Calculated properties

formula & symmetry & case & theory & remark & result \\
\hline
gaseous dmbd & - & name: 2,3-dimethyl-1,3-butadiene & CCSD(T)//ωB97X-D3(BJ) & - & VIE 8.93 eV; adiabatic ionisation energy 8.65 eV \\
hydrogen-terminated Si(111) surface with one H atom bonded to each topmost Si & - & reaction Si-H* + SiH3(NiPr2) → Si-SiH3* + HNiPr2 (ligand exchange on a hydrogen-ended surface), 1.15 nm² cell & HSE06-D3(BJ)//r2SCAN+rVV10 & not checked against measurements; a lower path may exist & intrinsic activation energy (adsorbed state to transition state) 0.97 eV; transition-state energy relative to the separated reactants 0.42 eV; reverse barrier from the adsorbed products 0.97 eV; overall barrier for reaction and desorption, taken as the largest uphill energy difference from any earlier to any later state 0.97 eV \\
pristine (110) facet of W & - & ordered monolayer of the carboxylic acid C12H24O2 (R-COOH → RCOO* + ½ H2, R = undecyl), 4.04 molecules per nm², 2 per cell & r2SCAN+rVV10 on rev-vdW-DF2 geometries & this kind of calculation missed its lab check; such changes were mostly too negative & change in work function after coating (Δφ) -2.11 eV \\
SiF3I* dissociation into SiF3* and I* on the Si-terminated C49-TiSi2(021) surface (a < c < b) & - & - & RPBE//rev-vdW-DF2 & the reactant is unbound in this method, so this means little & energy barrier for the surface reaction from the adsorbed initial state 0.61 eV \\
cubic SiC (3C, F-43m) with 6.25% of the silicon atoms replaced by arsenic (3.0×10²¹ cm⁻³) & - & periodic array of neutral dopants, at the undoped r2SCAN lattice, no spin-orbit coupling & LAK on r2SCAN geometries & not checked against measurements & number of delocalised electrons contributed per dopant 1 \\
fluorine-assisted abstraction NH3* + F* → NH2* + HF* on Mo(321) precovered with 7.2 F per nm² & - & 1.11 nm² cell & harmonic transition-state theory on r2SCAN+rVV10//rev-vdW-DF2 & the same calculation in rev-vdW-DF2 missed its lab check on clean surfaces' barriers; an adsorbed state may be short-lived & log10 kb (s⁻¹ per site, unit coverages) at 300 °C 10.0 \\
the gas-phase reaction Bi(vinyl)3 → BiH(vinyl)2 + C2H2 & - & - & transition-state theory on ωB97M-V//PBE0-D3(BJ) & not checked against measurements; spin-contaminated; a lower saddle may have been missed & log10 of the first-order rate coefficient at the high-pressure limit, in s⁻¹, at 200 °C -17.4; log10 of the first-order rate coefficient at the high-pressure limit, in s⁻¹, at 300 °C -11.8; log10 of the first-order rate coefficient at the high-pressure limit, in s⁻¹, at 400 °C -7.8 \\
orthorhombic HfAl & Cmcm & atomic site-swapping disorder, long-range order parameter 0.75, where 1 is ordered and 0 random, atoms at rest, averaged over directions & PBEsol + Kubo-Greenwood & not checked against measurements; a cell changed shape, which a film might not allow & residual (zero-temperature) resistivity 156 μΩ-cm \\
amorphous Si3N4 with surface densities of 4.3 NH2 and 4.3 NH per nm² & - & reaction [C4H10N]H* + HfCp(NMe2)3 → [C4H10N]Hf(C5H5)(NMe2)2* + HNMe2 (HfCp(NMe2)3 = (cyclopentadienyl)tris(dimethylamido)hafnium) at a full inhibitor layer of butylamine (bound by BuNH2 → C4H11N*; 1.7 per nm²), less one molecule per cell,, 1.16 nm² cell & optB88-vdW//r2SCAN+rVV10 & not checked against measurements; its edge-sharing tetrahedra may be unusually reactive; one patch of a glass that a learned potential made; the slab has a lower form & transition-state energy relative to the separated reactants -0.68 eV; barrier height measured from the adsorbed state 0.78 eV; reaction energy before product desorption, relative to the separated reactants -0.95 eV; overall energy change of reaction from isolated reactants to isolated products -0.92 eV \\
hexagonal Bi2Nb3S6 & P6_3/mcm & r2SCAN structure & r2SCAN + Boltzmann transport with a constant mean free path & this method missed its lab check & ordinary low-field Hall coefficient RH for B ∥ a at 295 K (negative for electrons) 9.03 ×10⁻¹⁰ m³/C; low-field ordinary Hall coefficient RH at 295 K for B ∥ c 24.6 ×10⁻¹⁰ m³/C; directionally averaged low-field Hall coefficient R0 at T = 295 K 14.2 ×10⁻¹⁰ m³/C \\
a-SiO2 with a surface OH coverage of 4.1 per nm² & - & reaction O-H* + PCl3 → O-PCl2* + HCl, 1.45 nm² cell & optB88-vdW//r2SCAN+rVV10 & not checked against measurements; one patch of a glass that a learned potential made; the slab has a lower form & reaction energy before product desorption, relative to the separated reactants -0.51 eV; overall energy change of reaction from isolated reactants to isolated products -0.13 eV; product desorption energy 0.38 eV \\
orthorhombic Hf3As2 & Pnma & r2SCAN structure, axes b < c < a & LAK & - & mean Fermi velocity vF 3.61 ×10⁵ m/s \\